First-principles data

Within PET-OMAD-S (machine-learned potential), an atomically thin sheet of TaMoS4 (strained +0.8% along both in-plane axes) is found to have a ΔE vs. the undeformed cell of 1.686 meV/atom and a mean in-plane stress (σxx + σyy)/2 (negative in compression) of 1.108 N/m.